With optB88-vdW//rev-vdW-DF2, we obtain for CH$_{3}$CO(a) → CH$_{3}$(a) + CO(a) on oxygen-precovered ruthenium (0001) at 13.8 O nm⁻² (1.02 nm² cell) (remark: the same calculation in rev-vdW-DF2 missed its lab check on clean surfaces' barriers; the layer rearranges into a higher form than its reference, and a lower one may exist) an activation barrier relative to the adsorbed reactant of 1.24 eV, an E$_{a}$ of the reverse step, with the products adsorbed apart as the reference of 0.70 eV and a transition-state energy relative to that on the clean surface, both referenced to the gas phase of 1.66 eV.